1. CrF₆K₂ in I4/mmm, #139: r2SCAN+rVV10 mass that the first step gives off as F2 7.8 %